Computed values

According to r2SCAN with hybrid band edges, the a-Sc₀.₇Y₀.₃O₁.₅–4H-SiC interface (remark: a learned potential made the glass; this method failed a lab check: barrier for electrons) has a CBO (Sc₀.₇Y₀.₃O₁.₅ relative to 4H-SiC) of 0.437 eV.
According to r2SCAN+rVV10 with HSE06 band edges, fcc aluminum(111) on zinc-blende aluminum antimonide (111)A, lattice match 4 (remark: this method failed a lab check: a barrier's change between two metals on one substrate) has an n-type Schottky barrier height of 1.11 eV and a p-type Schottky barrier height of 0.443 eV.
According to r2SCAN+rVV10 with HSE06 band edges, fcc gold(110) on rhombohedral bismuth ferrite (112̄0) (remark: this method failed a lab check: a barrier's change between two metals on one substrate) has an n-type Schottky barrier height of 1.34 eV and a p-type Schottky barrier height of 2.04 eV.
According to r2SCAN+rVV10 with HSE06 band edges, orthorhombic IrGe(001) on cubic zinc sulfide (100) (remark: this method failed a lab check: a barrier's change between two metals on one substrate) has an n-type Schottky barrier height of 1.77 eV and a p-type Schottky barrier height of 1.63 eV.